DFT results

Compound, Symmetry, System, Method, Remark, Result
lithium actinium iron oxide LiAc2FeO6, Fm-3m, "neutral Fe_Li, cell size N_atoms = 40", HSE06, not the ground state, theoretical largest Eg near the Fermi energy 0.683 eV; theoretical energy of the lowest unoccupied state relative to the highest occupied state 0.000 eV; net μ_spin per cell 19 Bohr magnetons; maximum atom-resolved spin moment 3.784 Bohr magnetons
gold indium antimonide Au2In3Sb, P-4m2, "Cu_Au, substitution level 1/8", r2SCAN, -, DOS near EF (about ±0.4 eV) 0.349 states/eV per atom
ZrNiCuAl intermetallic, F-43m, "Fe_Cu, substitution level 1/8", HSE06, doubtful, net μ_spin per cell 4.534 Bohr magnetons; maximum atom-resolved spin moment 2.645 Bohr magnetons
gold silicide Au4Si, C2221, "(001)-oriented surface, slab thickness = 3.9 Å", HSE12s, -, DOS near EF (about ±0.2 eV) 0.205 states/eV per atom
manganese silicide Mn3Si, Pmmn, "neutral V_Mn (site 1 of 2), cell size N_atoms = 32", r2SCAN, doubtful: the cell may not be fully relaxed, DOS near EF (about ±0.4 eV) 0.722 states/eV per atom; spin polarisation in the vicinity of the Fermi level -12.10 %; net μ_spin per cell 69.49 Bohr magnetons; maximum atom-resolved spin moment 3.247 Bohr magnetons
Ca2FeO3Br, P4/nmm, -, LDA, "not the ground state; doubtful: differences from other cells or methods may come from unequal k-meshes, smearings or other settings", spin polarisation in the vicinity of the Fermi level -72.68 %
Cs3RbHg2Sn2, Pm, "neutral Sn vacancy (site 2 of 2), 32-atom cell", PBEsol, -, average outward displacement of the defect's nearest neighbors -0.386 angstrom; displacement d_max of the most displaced host atom 0.447 angstrom
AgC4N3 (silver(I) tricyanomethanide), "Ima2, orthorhombic", "substitutional beryllium impurity at the silver site, substituted fraction x = 1/4", LDA, -, net μ_spin per cell 0.999 Bohr magnetons; maximum atom-resolved spin moment 0.113 Bohr magnetons
sodium barium niobium oxide NaBa3NbO6, R-3c, -, DD-RSH-CAM, -, theoretical largest Eg near the Fermi energy 6.009 eV; theoretical energy of the lowest unoccupied state relative to the highest occupied state 6.009 eV
Cd2ZnSeTe2, Cm, -, MACE-MPA-0 (machine-learned potential), -, bulk modulus K 40 GPa
Mn(111) surface, Pm-3n, slab thickness = 5.4 Å, MEAM (force field), -, surface energy γ 1.5 J/m^2
WPt2Ni intermetallic, I4/mmm, -, HSE06, doubtful: it includes the strain energy of another functional's geometry, formation energy -0.3 eV atom⁻¹
magnesium carbide MgC2, P42/mnm, "Ge_Mg, substitution level 1/16", SCAN+rVV10, doubtful: it includes the strain energy of another functional's geometry, substitutional energy 4.6 eV
BaAl2S2Se2, Cccm, "P_S, substitution level 1/8", mBEEF, -, net μ_spin per cell 1.001 Bohr magnetons; maximum atom-resolved spin moment 0.336 Bohr magnetons
Hf2FeIn intermetallic, P4/mmm, "(110)-oriented surface, slab thickness = 4.3 Å", PBEsol, -, surface energy γ 1.5 J/m^2
terbium nickel arsenide Tb2NiAs2, P63/mmc, "P_As (3-fold site), substitution level 1/12", MACE-MPA-0 (machine-learned potential), -, substitutional energy -0.4 eV
YRu6As4, P-6m2, "Si substituting for As (9-fold site), 1 in 12", PBEsol, -, substitutional energy -0.9 eV
Cu2HgSiSe2Te2, Fmm2, -, LDA, doubtful: it includes the strain energy of another functional's geometry, formation energy -0.1 eV atom⁻¹
SnGe3Te4, R3m, "Tl_Sn, substitution level 1/4", r2SCAN, -, lattice constant a 8.481 angstrom; c-axis length 11.55 angstrom; ⟨d⟩ from the doped site to its 6 NNs 3.178 angstrom; change in cell volume per atom 0.842 %
Al3As2Sb, P1, "neutral V_As (site 1 of 4), cell size N_atoms = 24", HSE06, -, theoretical energy of the lowest unoccupied state relative to the highest occupied state 0.000 eV
Y4P4Te3Se, Cm, -, r2SCAN, -, formation energy -1.3 eV atom⁻¹
barium iodide BaI4, P-1, "(010)-oriented surface, slab thickness = 15.7 Å", PBEsol, -, VBM depth below vacuum 5.8 eV
francium manganese bromide FrMnBr3, P63/mmc, "neutral V_Fr, cell size N_atoms = 30", r2SCAN, not the ground state, net μ_spin per cell 29 Bohr magnetons; maximum atom-resolved spin moment 4.498 Bohr magnetons
Nb2WS4Se2, Cm, "sheet, 2 layers", rVV10, -, DOS near EF (about ±0.2 eV) 0.705 states/eV per atom